First-principles data

According to r2SCAN meta-GGA, ε-FeSi [P213] (at 4 GPa) has a cell parameter a of 4.382 Å, a ρ_calc of 6.627 g/cm^3, a nearest-neighbor distance averaged over all atoms of 2.247 Å, a shortest Fe nearest-neighbour distance of 2.247 Å, a maximum distance from Fe to its first-shell neighbors of 2.688 Å and a ΔV/V of -1.562 %. As measured, FeSi (P213) at ambient pressure has a density of 6.1 g/cm³. As measured, FeSi (cubic, P213) at ambient pressure has a = 4.489 Å.